First-principles data

Task: estimate the r2SCAN result for the complex formed by an Al-for-La substitution and an O-site vacancy in hexagonal lanthanum oxide in P-3m1, #164 (charge state +2, on the O site with 6 La neighbors at 2.73 Å and the O site with 4 La neighbors at 2.37–2.45 Å) (remark: such values missed their lab check, which had only other elements).
Answer: La 3d XPS binding energy shift from the pristine host (initial-state approximation, one atom 4.8 Å away from the defect center) 0.21 eV, La 3d XPS binding energy shift from the pristine host (initial-state approximation, one atom 5.2 Å away from the defect center) 0.35 eV, La 3d XPS binding energy shift from the pristine host (initial-state approximation, one atom 5.4 Å away from the defect center) 0.44 eV and La 3d XPS binding energy shift from the pristine host (initial-state approximation, one atom 5.6 Å away from the defect center) 0.38 eV